Simulation summary

NdDyCr2O8 (F222); r²SCAN+U; distance between the nearest chromium and oxygen atoms: 1.69 Å; distance between the nearest dysprosium and oxygen atoms: 2.34 Å; distance between the nearest neodymium and oxygen atoms: 2.38 Å
Sc2CAs (#194); r²SCAN; volume per atom: 16 Å³/atom
NaCu2HgCl6 (#15); r²SCAN+U+rVV10; average Na Bader charge: 0.88 e; average Cu Bader charge: 0.84 e; average Hg Bader charge: 0.94 e; average Cl Bader charge: -0.58 e
HgSnBi2 (#166); r²SCAN+rVV10; average Hg Bader charge: -0.24 e; average Sn Bader charge: 0.10 e; average Bi Bader charge: 0.07 e
Y2Ni8P (Amm2); r²SCAN; volume per atom: 14 Å³/atom
BaPd9Ge2 (#141); r²SCAN; Drude plasma frequency: 2.79 eV; rms Fermi velocity ⟨v_F²⟩^(1/2): 3.80 ×10⁵ m/s; resistivity–mean free path product (ρλ): 25.5 ×10⁻¹⁶ Ω m²; lowest free-carrier plasma energy: 2.76 eV; largest principal plasma frequency: 2.83 eV; resistivity–mean free path product along the best axis: 24.7 ×10⁻¹⁶ Ω m²
Zr2Pd4Cu3 (#12); r²SCAN; ρλ product along the least favorable axis: 24.0 ×10⁻¹⁶ Ω m²
Cs3AcNb2O8 (#164); r²SCAN; E_hull: 10 meV per atom; cohesive energy (E_coh): 5.75 eV per atom; volumetric mass density: 5.00 g/cc; formation energy with SOC: -2.814 eV per atom
Nb4Rh5Ga (#47); r²SCAN; spectral extent of optical hyperbolicity: 0.00 eV; average interband ε₂ between 800 and 2500 nm: 45
SrAg2Sb2 (#139); r²SCAN+rVV10; volume per atom: 26 Å³/atom
Ge(TeO3)2 (#14); r²SCAN; bandgap (r2SCAN, SOC not included): 4.48 eV
PrSiAs3 (Pna21); r²SCAN; volume per atom: 24 Å³/atom